Calculated properties

[TASK] delta-AuSn in P63/mmc, +1.5% uniaxial strain along [0001]: mean density of states in a window of roughly ±0.2 eV centred on EF = 0.297 states/eV per atom, ⟨vF⟩ = 12.99 10⁵ m/s
[r2SCAN-L] cubic TaCoPtAl in F-43m, No. 216: mean density of states in a window of roughly ±0.2 eV centred on EF = 0.740 states/eV per atom, ⟨vF⟩ = 2.764 10⁵ m/s, spin polarisation near the Fermi level = -59.35 %, maximum local spin moment = 1.392 Bohr magnetons
[r2SCAN-L] Nb3Al in P4/mmm, +1.5% shear strain between [110] and [001]: mean density of states in a window of roughly ±0.2 eV centred on EF = 0.674 states/eV per atom
[DFT (r2SCAN)] orthorhombic CaTl2Bi2 in Cmcm, No. 63 (remark: doubtful: it relaxed to a cell whose proportions differ from the given one's by over 8%): mean density of states in a window of roughly ±0.2 eV centred on EF = 0.432 states/eV per atom, total energy with respect to the P63/mmc structure = -66.93 meV per atom
[optB88-vdW] trigonal LaPtAlO6 in P312, No. 149: mean density of states in a window of roughly ±0.2 eV centred on EF = 0.892 states/eV per atom
[DFT-PBEsol] hexagonal YZnAl in P6_3/mmc, No. 194, biaxially strained by -2.4% in the (0001) plane (remark: doubtful: the average over energy may be far from the value at the Fermi level itself, and can even change the other way): mean density of states in a window of roughly ±0.2 eV centred on EF = 0.566 states/eV per atom
[v2-sregTM] FeRu2Ga in Fm-3m, at 6 GPa: mean density of states in a window of roughly ±0.2 eV centred on EF = 0.743 states/eV per atom, ⟨vF⟩ = 3.118 10⁵ m/s, spin polarisation near the Fermi level = 74.73 %, maximum local spin moment = 2.694 Bohr magnetons
[DFT (r2SCAN)] orthorhombic IrMoO5 in Amm2, No. 38, at p = 6 GPa: mean density of states in a window of roughly ±0.2 eV centred on EF = 0.236 states/eV per atom
[hybrid DFT (HSE06)] hexagonal diplatinum silicide (Pt2Si) in P-62m, No. 189, sheared by +4.5% between the [1-100] and [11-20] axes: mean density of states in a window of roughly ±0.2 eV centred on EF = 0.156 states/eV per atom
[DFT (r2SCAN)] MnCo2Pd4Pt in Fmm2: mean density of states in a window of roughly ±0.2 eV centred on EF = 0.645 states/eV per atom, spin polarisation near the Fermi level = -59.26 %, maximum local spin moment = 4.070 Bohr magnetons
[PBEsol+SOC] tetragonal Rh2Co3 in I4/mmm, No. 139: mean density of states in a window of roughly ±0.2 eV centred on EF = 1.345 states/eV per atom, maximum local spin moment = 1.655 Bohr magnetons, magnitude of the largest atomic orbital magnetic moment = 0.068 Bohr magnetons
[DFT-PBEsol] orthorhombic Fe5CoPt4 in Cmmm, No. 65: mean density of states in a window of roughly ±0.2 eV centred on EF = 0.802 states/eV per atom, spin polarisation near the Fermi level = -44.27 %, maximum local spin moment = 2.881 Bohr magnetons
[r2SCAN-L] hexagonal YGe2 in P6/mmm, No. 191: mean density of states in a window of roughly ±0.2 eV centred on EF = 0.473 states/eV per atom, ⟨vF⟩ = 6.895 10⁵ m/s
[DFT (r2SCAN)] BaSr3Pd in I4mm: mean density of states in a window of roughly ±0.2 eV centred on EF = 0.664 states/eV per atom, Voigt–Reuss–Hill shear modulus = 9.66 GPa, Young's modulus (Voigt–Reuss–Hill average) = 23.75 GPa, single-crystal elastic constant C11 = 32.46 GPa, single-crystal elastic constant C12 = 10.15 GPa, single-crystal elastic constant C13 = 7.51 GPa
[r2SCAN+SOC] tetragonal Zr3Ga2 in P4/mbm, No. 127: mean density of states in a window of roughly ±0.2 eV centred on EF = 1.034 states/eV per atom
[DFT-PBEsol] hexagonal Ti6CoS2 in P-62m, No. 189: mean density of states in a window of roughly ±0.2 eV centred on EF = 0.670 states/eV per atom
[HISS] tetragonal VNi2Al in P4/mmm, No. 123: mean density of states in a window of roughly ±0.2 eV centred on EF = 0.502 states/eV per atom, ⟨vF⟩ = 4.101 10⁵ m/s
[DFT (LDA)] triclinic Ti2Co3NiSiGe3 in P1, No. 1, -1% strain applied along the [100] axis: mean density of states in a window of roughly ±0.2 eV centred on EF = 0.774 states/eV per atom
[LDA+SOC] tetragonal RhAl2Cu2 in P4/m, No. 83, (001) plane strained biaxially by -1.5%, remaining dimensions unchanged: mean density of states in a window of roughly ±0.2 eV centred on EF = 0.400 states/eV per atom
[hybrid DFT (HSE06)] tetragonal V8Cr in I4/mmm, No. 139: mean density of states in a window of roughly ±0.2 eV centred on EF = 1.126 states/eV per atom
[SCAN] B2 IrAl in Pm-3m: mean density of states in a window of roughly ±0.2 eV centred on EF = 0.239 states/eV per atom
[WC] Nb2Pt5Al in Pmmm: mean density of states in a window of roughly ±0.2 eV centred on EF = 1.033 states/eV per atom
[r2SCAN+rVV10] monoclinic ZrIr3Ge2Si2 in Pm, No. 6: mean density of states in a window of roughly ±0.2 eV centred on EF = 0.419 states/eV per atom
[PBEsol+D3] monoclinic MgSnAs2 in Cm, No. 8: mean density of states in a window of roughly ±0.2 eV centred on EF = 0.098 states/eV per atom